Simulation summary

* O$_2$* → 2 O* on dmpd-precovered Ru(10-15) (1.2 dmpd nm⁻²), 1.69 nm² cell, dmpd: 2,4-dimethylpentadienyl: harmonic transition-state theory on rev-vdW-DF2 (remark: this method missed its lab check on clean surfaces' barriers; an adsorbed state may be short-lived; it may split as it lands) log10(k$_1$/s⁻¹), forward step, T = 200 °C 13.0, log10(k$_1$/s⁻¹), forward step, T = 300 °C 13.0, log10(k$_1$/s⁻¹), forward step, T = 400 °C 13.0
* acetylacetonate loss Ir(acac)(CO)$_2$* → Ir(CO)$_2$* + acac* over Ir(111) carrying a preadsorbed B layer of 23.0 per nm², 1.61 nm² cell, acac: acetylacetonate: harmonic transition-state theory on rev-vdW-DF2 (remark: this method missed its lab check on clean surfaces' barriers; the layer has a lower arrangement that the search missed; the search may have missed a lower arrangement of the layer; DFT didn't follow the whole path; may be too fast, as any rise to the separated fragments isn't counted) log10(k$_1$/s⁻¹), forward step, T = 200 °C 6.7, log10(k$_1$/s⁻¹), forward step, T = 300 °C 8.0, log10(k$_1$/s⁻¹), forward step, T = 400 °C 8.9, log10 of the reactive uptake coefficient per gas-surface collision at T = 300 °C 0.0
* the reaction CH2CHCHCH* + O* → CH2CHCCH* + OH* on Rh(100): harmonic transition-state theory on r2SCAN+rVV10//rev-vdW-DF2 (remark: the same calculation in rev-vdW-DF2 missed its lab check on barriers) 200 °C forward rate constant per site at unit coverages, log10(k/s⁻¹) -0.5, 300 °C forward rate constant per site at unit coverages, log10(k/s⁻¹) 1.8, 400 °C forward rate constant per site at unit coverages, log10(k/s⁻¹) 3.5, log₁₀(k_−1/s⁻¹), reverse step, per site with θ = 1 for each reacting adsorbate, T = 300 °C -2.0
* step H$_2$* + Cl* → HCl* + H* on Mo(321) with a preadsorbed Cl coverage of 7.2 nm⁻², in-plane cell area 1.11 nm²: harmonic transition-state theory on RPBE//rev-vdW-DF2 (remark: the barrier may be too high, as the path starts above the reactants' lowest state) 200 °C forward rate constant per site at unit coverages, log10(k/s⁻¹) -5.5, 300 °C forward rate constant per site at unit coverages, log10(k/s⁻¹) -2.3, 400 °C forward rate constant per site at unit coverages, log10(k/s⁻¹) -0.1, log₁₀(k_−1/s⁻¹), reverse step, per site with θ = 1 for each reacting adsorbate, T = 300 °C 4.0